Compound & Symmetry & Case & Method & Remark & DFT-RPBE energy of side-by-side CO$_2$ dissociation products [eV] \\
\hline
Ni$_7$Pd$_3$ & C2/m & (1 1 $\bar{2}$) surface plane & RPBE & on (11−2), C next to Ni, O to Ni and Pd & 0.09 \\
CaNi$_{35}$Zn$_{22}$Ge$_6$ & Cmmm & (0 0 1) surface plane & RPBE & on the CaNi4Zn2Ge side of (001), C next to Ni, O to Ca, Ni and Zn & -0.76 \\
CuCrO2 & R-3m & (01-12) surface & RPBE & on (01−12), nearest to Cr & 1.40 \\
Mn4Pd9In3 & I4/mmm & (102) surface & RPBE & on (102), C next to Pd, O to Mn and Pd & 0.43 \\